First-principles data

[r2SCAN+rVV10 with HSE06 band edges] P63/mmc Er(0001) on I4/mmm Ba2ZrO4(001) (remark: this method failed a lab check: a barrier's change between two metals on one substrate; 4f levels left out): Schottky barrier Φn = 0.29 eV, Schottky barrier Φp = 4.32 eV
[r2SCAN+rVV10] cubic Mg₂Si(110)/chalcopyrite AgAlTe₂(101) junction: work of separation W_sep = 0.89 J/m², minimum atom–atom distance between film and substrate = 2.53 angstrom, interfacial dipole energy = -0.54 eV
[r2SCAN with HSE06 band edges] Zr2Cu on Si(001) (remark: this method failed its lab check): Schottky barrier Φn = 0.31 eV, Schottky barrier Φp = 0.81 eV
[r2SCAN] amorphous HfO₂ with a largely disordered Os₃Ca overlayer, with 4.5 interfacial O atoms per nm² (remark: a learned potential made the glass; this method failed its lab check): Φm,eff = 4.086 eV
[r2SCAN with HSE06 band edges] IrSi on top of Si(001), with interfacial Ti (remark: this method failed its lab check): Schottky barrier Φn = 0.60 eV, Schottky barrier Φp = 0.52 eV
[r2SCAN+rVV10 with HSE06 band edges] orthorhombic SrSi₆N₈(100) deposited on wurtz-stannite AgCd₂GaS₄(100): valence band offset of SrSi₆N₈ with respect to AgCd₂GaS₄ = -0.79 eV, conduction band offset of SrSi₆N₈ with respect to AgCd₂GaS₄ = 1.43 eV
[r2SCAN with HSE06 band edges] MoSi₂ on top of 6H-SiC(0001̄) (remark: this method failed its lab check): Schottky barrier Φn = 1.24 eV, Schottky barrier Φp = 1.67 eV; vs observed: MoSi2 on SiC (6H): Schottky barrier for electrons 1 eV ((000-1) face, n-type, C-face, as-deposited contact)
[r2SCAN] NiSi(001)/Si(001) interface with As substituted for Si, incorporated dose: 1.12x10^14 at/cm2 (remark: an idealized interface; this method failed its lab check): ΔΦBn (doped − undoped) = -0.12 eV